- rhombohedral ordered Sn0.25Ge0.75 (R3m), B_Ge (next to 1 Ge and 3 Sn), 1-in-21 replacement: SevenNet-l3i5 (machine-learned potential) substitution energy 0.9 eV
- orthorhombic ordered Si1.5Ge0.5C (C2221): DFT (LDA) (remark: doubtful: the gap is so narrow that the bands may be inverted) hole mass (harmonic mean over directions) 0.370 m_e
- monoclinic ScLuO3 (C2/m): DFT-PBE shortest distance between two atoms 2.065 Å
- K4BePAs (R3m), neutral P-on-Be antisite, 28-atom cell: DFT-PBE calculated gap between filled and empty levels 0.381 eV
- (100)-oriented monoclinic Ga2O3 surface, thickness t = 17.9 Å: HSE06@PBE ionization potential 8.4 eV
- (11-20)-oriented trigonal SnSi2Ge3 surface (P3m1), hydrogen-terminated film, 4.1 Å thick: DFT-r2SCAN calculated smallest direct gap 2.276 eV
- monoclinic SnPtS2Se2 (Pm), 2D form, 2 layers thick: DFT (LDA) (remark: doubtful) ionization potential 5.5 eV
- orthorhombic FePdNi (Imm2): DFT-PBEsol volume 12 Å³ per atom